First-principles data

rutile GeO2 (P42/mnm), vacancy of Ge, charge -3, spin 1/2, about C1 symmetry, nucleus: Ge with 6 O at 1.76 to 1.98 Å, 4.33 Å from the atom with the most spin by HSE06 hybrid DFT => CQ(⁷³Ge) 24.3 MHz, η_EFG 0.63, N↑ − N↓ in the atom's Voronoi cell -0.001 electrons
alpha-quartz SiO2, germanium–oxygen complex (Ge(Si)–O(i)), charge +1, spin 1/2, about C1 symmetry, nucleus: Ge with 4 O at 1.69 to 1.93 Å, part of the defect, 1.93 Å from the atom with the most spin by PBEsol on HSE06 geometries => CQ(⁷³Ge) -78.5 MHz, N↑ − N↓ in the atom's Voronoi cell -0.002 electrons